Simulation summary

RPBE on r²SCAN+rVV10 geometries gives a shorted capacitor of wurtzite AlN (0001) between Ru(0001) electrodes (8 cation planes thick, hcp Ru strained to fit the film, abrupt single-domain model, with 1/3 N removed for each outermost cation at its top interface, polarized away from the top interface) (remark: not checked against measurements) an E<sub>⊥</sub> in the film (normal to the film plane, negative if opposing P) of 4.3 MV/cm.
TASK on r²SCAN+rVV10 geometries predicts that a wurtzite AlN(0001) capacitor with short-circuited Pt(111) electrodes (8 cation planes thick, fcc Pt strained to fit the film, single domain, with 1/3 F added for each outermost cation at its top interface, polarized away from the top interface) (remark: not checked against measurements; an interface reacted) has an E<sub>⊥</sub> in the film (normal to the film plane, negative if opposing P) of 3.0 MV/cm.
PBEsol on r²SCAN+rVV10 geometries gives a short-circuited W(110)/Hf<sub>0.5</sub>Zr<sub>0.5</sub>O<sub>2</sub>(001)/W(110) capacitor with a polar Pca2_1 film (8 cation monolayers of ordered alloy, misfit taken up by straining the bcc W, abrupt interfaces, no domain walls, 1/2 ML of N added at the top interface (ML = one per outermost cation), upward polarization referred to cubic fluorite) (remark: not checked against measurements) an E<sub>⊥</sub> in the film (normal to the film plane, negative if opposing P) of 2.2 MV/cm.
TASK on r²SCAN+rVV10 geometries predicts that a short-circuited SrNbO<sub>3</sub>/KNbO<sub>3</sub>/SrNbO<sub>3</sub> (001) capacitor with a tetragonal P4mm film and SrO-terminated electrodes (17 cation planes thick, ending in NbO2, cubic perovskite SrNbO3 strained to fit the film, started as one domain, polarity named as it started) (remark: not checked against measurements; the film split into two opposed domains, so its polarization and field are only means; sensitive to the k-mesh; carriers spilled into the film in r2SCAN+rVV10, so barriers and fields reflect a pinned band edge, not the interface; rough, as the potential in the film isn't linear) has an E<sub>⊥</sub> in the film (normal to the film plane, negative if opposing P) of 0.3 MV/cm.
LDA on r²SCAN+rVV10 geometries predicts that a zero-bias junction of FE ZrO<sub>2</sub>(001) (Pca2_1) with Ti-terminated TiN(111) on both sides (8 cation planes thick, rock-salt TiN strained to fit the film, abrupt single-domain model, polarization counted from cubic fluorite, with 1/2 O removed and 1/2 N added for each outermost cation at its top interface, polarized toward the top interface) (remark: not checked against measurements; a band edge is near the Fermi level in r2SCAN+rVV10, so carriers may spill into the film) has an E<sub>⊥</sub> in the film (normal to the film plane, negative if opposing P) of -2.9 MV/cm.
LDA on r²SCAN+rVV10 geometries gives a polar Pca2_1 HfO<sub>2</sub>(001) slab between two IrAl(110) electrodes held at the same potential (single-domain film of 8 cation layers, sharp interfaces, IrAl (CsCl structure) strained to the film lattice, P relative to cubic fluorite) (remark: not checked against measurements; sensitive to the k-mesh) an E<sub>⊥</sub> in the film (normal to the film plane, negative if opposing P) of 1.5 MV/cm.
RPBE on r²SCAN+rVV10 geometries predicts that a shorted capacitor of tetragonal (P4mm) KNbO3 (001) between V(001) electrodes (16 cation planes thick, ending in NbO2 below and KO above, bcc V strained to fit the film, abrupt single-domain model, polarized away from the top interface) (remark: not checked against measurements; the electrode is strained by up to 5.8%; sensitive to the k-mesh; carriers spilled into the film in r2SCAN+rVV10, so barriers and fields reflect a pinned band edge, not the interface) has an E<sub>⊥</sub> in the film (normal to the film plane, negative if opposing P) of 0.5 MV/cm.
LDA on r²SCAN+rVV10 geometries gives a short-circuited Ru(0001)/HfO<sub>2</sub>(111)/Ru(0001) capacitor with a polar Pca2_1 film (6 cation planes thick, hcp Ru strained to fit the film, abrupt single-domain model, polarization counted from cubic fluorite, with 1/2 H added for each outermost cation at its top interface, polarized toward the top interface) (remark: not checked against measurements) an E<sub>⊥</sub> in the film (normal to the film plane, negative if opposing P) of 0.7 MV/cm.
RPBE on r²SCAN+rVV10 geometries predicts that a shorted capacitor of polar (Pca21) HfO2 (001) between W(110) electrodes (8 cation planes thick, bcc W strained to fit the film, abrupt single-domain model, polarization counted from cubic fluorite, with 1/2 O added for each outermost cation at its top interface, polarized toward the top interface) (remark: not checked against measurements) has an E<sub>⊥</sub> in the film (normal to the film plane, negative if opposing P) of 1.7 MV/cm.
PBEsol on r²SCAN+rVV10 geometries predicts that a shorted capacitor of wurtzite Zn0.67Mg0.33O (0001) between Al-ended CoAl(001) electrodes (8 cation planes thick, ordered alloy with zigzag chains of the rarer cation, CsCl-type CoAl strained to fit the film, single domain) (remark: not checked against measurements; an interface reacted; sensitive to the k-mesh; carriers spilled into the film in r2SCAN+rVV10, so barriers and fields reflect a pinned band edge, not the interface) has an E<sub>⊥</sub> in the film (normal to the film plane, negative if opposing P) of -1.2 MV/cm.
PBEsol on r²SCAN+rVV10 geometries predicts that a wurtzite AlN(0001) capacitor with short-circuited Al(111) electrodes (12-cation-plane slab, fcc Al epitaxially strained to the slab, atomically abrupt contacts, no domain walls) (remark: not checked against measurements; an electrode reconstructed) has an E<sub>⊥</sub> in the film (normal to the film plane, negative if opposing P) of 0.4 MV/cm.
TASK on r²SCAN+rVV10 geometries gives an MFM capacitor at 0 V (ferroelectric: Pca21 Hf<sub>0.5</sub>Zr<sub>0.5</sub>O<sub>2</sub> (001), both electrodes: Si-terminated CoSi<sub>2</sub> (001)) (8 cation planes thick, ordered alloy, fluorite-type CoSi2 strained to fit the film, abrupt single-domain model, polarization counted from cubic fluorite, with 1/2 O removed for each outermost cation at its top interface, polarized away from the top interface) (remark: not checked against measurements; the electrode is strained by up to 5.1%) an E<sub>⊥</sub> in the film (normal to the film plane, negative if opposing P) of -1.0 MV/cm.